Simulation summary

Task: estimate the PBE0-D3(BJ) result for the gas-phase reaction BH2(CF3) → BH2 + CF3.
Answer: B-C internuclear distance to the outgoing ligand in the undissociated reactant 1.596 Å, total Wiberg-Mayer bond index to the leaving ligand 0.94, relaxed force constant of the bond that breaks 349 N/m, net charge on the dissociating ligand in the undissociated reactant from Bader analysis -0.73 e and vertical bond dissociation energy, electronic energy only 449 kJ mol⁻¹

Task: estimate the PBE0-D3(BJ) result for the gas-phase reaction BEtCl2 → BCl2 + Et.
Answer: B-C internuclear distance to the outgoing ligand in the undissociated reactant 1.556 Å, total Wiberg-Mayer bond index to the leaving ligand 1.02, relaxed force constant of the bond that breaks 384 N/m, net charge on the dissociating ligand in the undissociated reactant from Bader analysis -0.60 e and vertical bond dissociation energy, electronic energy only 475 kJ mol⁻¹

Task: estimate the PBE0-D3(BJ) result for the gas-phase reaction BMe2Et → BMeEt + Me.
Answer: B-C internuclear distance to the outgoing ligand in the undissociated reactant 1.568 Å, total Wiberg-Mayer bond index to the leaving ligand 1.03, relaxed force constant of the bond that breaks 366 N/m, net charge on the dissociating ligand in the undissociated reactant from Bader analysis -0.67 e and vertical bond dissociation energy, electronic energy only 487 kJ mol⁻¹

Q: What does PBE0-D3(BJ) give for the gas-phase reaction BMe2 → BMe + Me?
A: The B-C internuclear distance to the outgoing ligand in the undissociated reactant is 1.544 Å, the total Wiberg-Mayer bond index to the leaving ligand is 1.09, the relaxed force constant of the bond that breaks is 382 N/m, the net charge on the dissociating ligand in the undissociated reactant from Bader analysis is -0.69 e and the vertical bond dissociation energy, electronic energy only is 398 kJ mol⁻¹.

Task: estimate the PBE0-D3(BJ) result for the gas-phase reaction BBr3(C2H4) → BBr3 + C2H4 (remark: a ligand is only loosely held).
Answer: B-C internuclear distance to the outgoing ligand in the undissociated reactant 3.514 Å, total Wiberg-Mayer bond index to the leaving ligand 0.00, net charge on the dissociating ligand in the undissociated reactant from Bader analysis 0.01 e and vertical bond dissociation energy, electronic energy only 12 kJ mol⁻¹

Q: What does PBE0-D3(BJ) give for the gas-phase reaction BMe2(dmp) → BMe2 + dmp (dmp: 3-dimethylaminopropyl)?
A: The B-C internuclear distance to the outgoing ligand in the undissociated reactant is 1.636 Å, the B-N internuclear distance to the outgoing ligand in the undissociated reactant is 1.704 Å, the total Wiberg-Mayer bond index to the leaving ligand is 1.56, the net charge on the dissociating ligand in the undissociated reactant from Bader analysis is -0.58 e and the vertical bond dissociation energy, electronic energy only is 594 kJ mol⁻¹.

Task: estimate the PBE0-D3(BJ) result for the gas-phase reaction BMeF2 → BF2 + Me.
Answer: B-C internuclear distance to the outgoing ligand in the undissociated reactant 1.554 Å, total Wiberg-Mayer bond index to the leaving ligand 1.01, relaxed force constant of the bond that breaks 402 N/m, net charge on the dissociating ligand in the undissociated reactant from Bader analysis -0.63 e and vertical bond dissociation energy, electronic energy only 507 kJ mol⁻¹

Task: estimate the PBE0-D3(BJ) result for the gas-phase reaction BHMe2 → BHMe + Me.
Answer: B-C internuclear distance to the outgoing ligand in the undissociated reactant 1.557 Å, total Wiberg-Mayer bond index to the leaving ligand 1.06, relaxed force constant of the bond that breaks 380 N/m, net charge on the dissociating ligand in the undissociated reactant from Bader analysis -0.67 e and vertical bond dissociation energy, electronic energy only 494 kJ mol⁻¹

Task: estimate the PBE0-D3(BJ) result for the gas-phase reaction BH3(CO) → BH3 + CO.
Answer: B-C internuclear distance to the outgoing ligand in the undissociated reactant 1.511 Å, total Wiberg-Mayer bond index to the leaving ligand 1.13, relaxed force constant of the bond that breaks 338 N/m, net charge on the dissociating ligand in the undissociated reactant from Bader analysis -0.24 e and vertical bond dissociation energy, electronic energy only 204 kJ mol⁻¹

Q: What does PBE0-D3(BJ) give for the gas-phase reaction B(vinyl)Cl2 → BCl2 + vinyl?
A: The B-C internuclear distance to the outgoing ligand in the undissociated reactant is 1.536 Å, the total Wiberg-Mayer bond index to the leaving ligand is 1.06, the relaxed force constant of the bond that breaks is 424 N/m, the net charge on the dissociating ligand in the undissociated reactant from Bader analysis is -0.63 e and the vertical bond dissociation energy, electronic energy only is 515 kJ mol⁻¹.